Calculations on DyRuSi2 in #57 with r²SCAN yield a shear elastic modulus of 64 GPa and a modulus of elasticity in tension of 167 GPa. Calculations on FeAlSi in #107 with r²SCAN yield a shear elastic modulus of 105 GPa and a modulus of elasticity in tension of 259 GPa. Calculations on HfTi3N in #31 with r²SCAN yield a shear elastic modulus of 62 GPa and a modulus of elasticity in tension of 163 GPa. With r2SCAN+rVV10, we obtain for GdO in P3m1 a shear elastic modulus of 35 GPa and a modulus of elasticity in tension of 94 GPa. With r²SCAN, we obtain for 6H-perovskite Ba3NiRu2O9 a shear elastic modulus of 60 GPa and a modulus of elasticity in tension of 156 GPa. Calculations on Hf2N (dihafnium nitride) in #58 with r²SCAN yield a shear elastic modulus of 119 GPa and a modulus of elasticity in tension of 298 GPa. Calculations on Cd3Zn in #194 with r2SCAN+rVV10 yield a shear elastic modulus of 26 GPa and a modulus of elasticity in tension of 67 GPa. Calculations on Ca6SnO8 in #225 with r²SCAN yield a shear elastic modulus of 71 GPa and a modulus of elasticity in tension of 174 GPa. With r²SCAN, we obtain for ScCuSn in F-43m a shear elastic modulus of 61 GPa and a modulus of elasticity in tension of 151 GPa. Calculations on MnFeCrO4 in #74 with r2SCAN+U yield a shear elastic modulus of 64 GPa and a modulus of elasticity in tension of 171 GPa. Calculations on Ti4Ge2N3 in #194 with r²SCAN yield a shear elastic modulus of 117 GPa and a modulus of elasticity in tension of 294 GPa. Calculations on Hf3N4 (trihafnium tetranitride) in #166 with r²SCAN yield a shear elastic modulus of 88 GPa and a modulus of elasticity in tension of 232 GPa.